Computed values

As measured, undoped ZnO (P63mc) has a band gap of 3.2 eV (300 K).
Task: estimate the DFT (LDA) result for a neutral O vacancy defect in zinc(II) oxide [P4$_2$/mnm] (supercell of 32 atoms).
Answer: calculated largest eigenvalue gap in the neighborhood of the Fermi level 1.893 eV and calculated electronic gap between occupied and empty levels 1.893 eV